Simulation summary

compound  symmetry  method  result
Ti4S2Se5Te  P3m1  rVV10  volume 22 Å³/atom
ClFK  I4/mmm  WC  calculated band gap 2.7 eV
LiRh6Si4  P-6m2  PET-MAD-S 1.6 (machine-learned potential)  elastic constant C44 97.34 GPa; Poisson's ratio (Hill average) 0.328; longitudinal speed of sound in a polycrystal 6.009 km/s; transverse speed of sound in a polycrystal 3.040 km/s; elastic Debye temperature 421.9 K
AgBC4P4  P-43m  MS0  energy of formation 1.0 eV/atom